{"formula": "clean TiN (100) facet", "case": "reaction [CHO2]* + Mo(CO)6 → [CHO2]Mo(CO)5* + CO at a full inhibitor layer of HCOOH (bound by HCOOH → CHO2* + ½ H2; 5.6 per nm²), less one molecule per cell,, 1.78 nm² supercell", "xc": "r2SCAN+rVV10", "remark": "not checked against measurements; from a constrained structure, not a true saddle; its electronic state is in doubt", "barrier height measured from the adsorbed state [eV]": 1.60}
{"formula": "amorphous HfO2 with 6.7 OH per nm²", "case": "reaction O-H* + HfCp(NMe2)3 → O-Hf(C5H5)(NMe2)2* + HNMe2 (HfCp(NMe2)3 = (cyclopentadienyl)tris(dimethylamido)hafnium) at a full inhibitor layer of 1,2,4-triazole (bound by triazole + OH* → C2H2N3* + H2O; 4.2 per nm²), less one molecule per cell,, 1.19 nm² cell, gas at 10 Pa", "xc": "transition-state theory on ωB97M-V//r2SCAN+rVV10", "remark": "not checked against measurements; a surface atom is drawn up, over an unknown barrier; from a constrained structure, not a true saddle; one patch of a glass that a learned potential made; the top may be a constrained point on the way into the layer; with estimated vibrations", "Ea(from adsorbed state, 250 °C) in the Arrhenius rate law [eV]": 1.28, "log10[k(250 °C)/s⁻¹] for the adsorbed precursor state reacting": -3.2, "log10 of the rate constant of the reverse reaction in s⁻¹ at 250 °C": 1.9, "log10 γ (γ = reaction probability per collision) at 250 °C": -12.8}